We ran PBEsol on Bi segregated at the Σ9 (114)[1$\bar{1}$0] symmetric tilt grain boundary in bcc Mo (1 solute atom per 0.84 nm²) (remark: the same calculation in r2SCAN missed its lab check) and found that its segregation energy from a substitutional site in bulk Mo (negative if bound) (most stable site) is -1.95 eV.